Calculated properties

| compound | symmetry | system | theory | remark | result | expt. |
|---|---|---|---|---|---|---|
| SnAg5 | Cmmm, #65 | - | rMS-RPBEl | - | calculated band gap 0.00 eV | - |
| Y2SnGe | C2/m | 4 + 4 superlattice | HSE06 | - | volume 25.0 Å³/atom | - |
| GdLuTi4Ir4 | P4/nmm | 2 + 2 superlattice | PBEsol | - | density of states within about 0.4 eV of the Fermi level 0.929 states/eV per atom; spin polarisation near the Fermi level -7.29 %; largest spin moment on one atom 7.099 μB | - |
| In3AgSbAsSe2 | Pm, #6 | 2 + 2 superlattice | r2SCAN | - | formation energy -0.40 eV/atom | - |
| InCuV | P4/nmm, #129 | - | r2SCAN | - | density 8.275 g/cm³; mean distance to the nearest neighbour 2.599 Å; lattice constant a 3.180 Å; lattice constant c 9.101 Å; mean distance from In to its 14 nearest neighbours 2.928 Å | - |
| PtNiNb2 | P2/m, #10 | 4 + 4 superlattice | PBEsol | - | formation energy -0.40 eV/atom | - |
| cubic perovskite SrGeO3 | - | - | PBEsol | - | reflectance at 589 nm 14.20 %; refractive index at 589 nm 2.179; extinction coefficient at 589 nm 0.229; refractive index at 193 nm 2.488; extinction coefficient at 193 nm 0.562 | - |
| Mg3ZnSe2S2 | Pm | 2 + 2 superlattice | r2SCAN | - | formation energy -1.38 eV/atom | - |
| PdCoLa2Ge4Si2 | P4mm, #99 | 1 + 1 superlattice | HSE06 | doubtful: it includes the strain energy of another functional's geometry | formation energy -0.65 eV/atom | - |
| chalcopyrite ZnSiP2 | I-42d | - | PBEsol | - | hole mass (harmonic mean over directions) 0.269 m_e | hole mass 0.4 m_e |
| Ni2Pd | P-3m1, #164 | - | LDA | doubtful: it includes the strain energy of another functional's geometry | formation energy 0.11 eV/atom | - |
| Ni3RuFeCa | P6/mmm, #191 | 2 + 2 superlattice | SevenNet-0 (machine-learned potential) | - | formation energy 0.03 eV/atom | - |
| MoSe2F | R-3m, #166 | - | BLYP | doubtful: it includes the strain energy of another functional's geometry | formation energy -0.58 eV/atom | - |
| NbAsP | Cm, #8 | - | N12 | - | volume 16.1 Å³/atom | - |
| WRh | Pmma | - | LDA | - | density of states within about 0.4 eV of the Fermi level 0.743 states/eV per atom | - |
| CrMnB2 | I-4m2, #119 | 1 + 1 superlattice | PBEsol+DMFT | - | largest lasting moment of a d shell in the paramagnet 1.038 μB; largest instantaneous moment of a d shell 2.123 μB; mass enhancement of the quasiparticles 2.261 | - |